FePTe3, sheet, +4% uniaxial strain in its plane, at right angles to a shortest lattice vector | DFT-PBEsol | ionization potential 4.77 eV
Se4TiZr, ultrathin sheet, in the unit cell of HfZrSe4 | hybrid DFT (HSE06) (remark: doubtful: the step to a band edge, which was taken from another method's bands, may not hold here) | ionization potential 5.88 eV
platinum disulphide, ultrathin sheet, in the unit cell of PtSe2 | DFT-PBE | ionization potential 6.30 eV
molybdic oxide, ultrathin sheet, under an in-plane biaxial strain of +1.5% | DFT (LDA) | ionization potential 8.84 eV
germanium(II) sulfide, ultrathin sheet | HSE06@PBE | ionization potential 4.84 eV
germanium disulphide, ultrathin sheet, under an in-plane biaxial strain of +1.6% | DFT-PBEsol | ionization potential 5.73 eV
InSbSeTe2, ultrathin sheet | PBE+rVV10L (remark: doubtful) | ionization potential 4.88 eV
SnS2, sheet | DFT (LDA) | ionization potential 6.87 eV
Mo2SSe3, ultrathin sheet, under an in-plane biaxial strain of +1.6% | optB86b-vdW (remark: doubtful) | ionization potential 5.81 eV
GeSb2SeTe3, ultrathin sheet, uniaxially strained by -1% along a shortest lattice vector | DFT-PBE (remark: doubtful) | ionization potential 5.77 eV
zirconium triselenide, ultrathin sheet, under an in-plane biaxial strain of +1.6% | DFT (r2SCAN) | ionization potential 5.67 eV
SSeSn2, ultrathin sheet, +3.2% in-plane uniaxial strain perpendicular to the shortest lattice vector | DFT-PBEsol | ionization potential 4.54 eV
lead dibromide, ultrathin sheet | DFT (LDA) | ionization potential 7.05 eV
MoS8W3, ultrathin sheet, -1% in-plane uniaxial strain perpendicular to the shortest lattice vector | DFT-PBE | ionization potential 5.63 eV
boron monophosphide, ultrathin sheet | HSEsol | ionization potential 5.45 eV
WS2, sheet | HSE06@PBE | ionization potential 5.90 eV
Bi2Sb4Te9, sheet | DFT-PBE | ionization potential 5.01 eV
AuBr2CuO4, ultrathin sheet | hybrid DFT (HSE06) | ionization potential 7.44 eV
In6S5Te, ultrathin sheet, uniaxially strained by +0.75% along a shortest lattice vector | r2SCAN+rVV10 (remark: doubtful) | ionization potential 6.56 eV
InSbS3, sheet | DFT-PBE (remark: doubtful) | ionization potential 5.84 eV
Sb2Se2Te, sheet, -0.8% biaxial strain in its plane | HSE06@PBE (remark: doubtful) | ionization potential 5.38 eV
SSbScTe2, ultrathin sheet | DFT-PBE (remark: doubtful) | ionization potential 5.64 eV
Bi4Sb2Te9, ultrathin sheet, under an in-plane biaxial strain of -1% | DFT-PBEsol | ionization potential 5.09 eV
PbIn2Te4, sheet, on the lattice of PbBi2Te4 | DFT (r2SCAN) | ionization potential 5.56 eV
manganese thiophosphate, ultrathin sheet | rSCAN (remark: not the ground state) | ionization potential 5.35 eV
WMoS2Te2, sheet, +2% biaxial strain in its plane | DFT (r2SCAN) | ionization potential 5.32 eV
GeSnTe2, ultrathin sheet | DFT (r2SCAN) (remark: doubtful) | ionization potential 4.24 eV
tin(II) sulfate, ultrathin sheet, under an in-plane biaxial strain of +1% | HSE06@PBE | ionization potential 8.67 eV
S8TiZr3, ultrathin sheet | hybrid DFT (HSE06) | ionization potential 6.87 eV
Sb3ScSe3Te3, ultrathin sheet | DFT (r2SCAN) | ionization potential 5.28 eV
PtSe4Zr, ultrathin sheet | DFT-PBEsol | ionization potential 5.00 eV
BiInSe3, ultrathin sheet, under an in-plane biaxial strain of +1.5% | hybrid DFT (HSE06) (remark: doubtful) | ionization potential 6.30 eV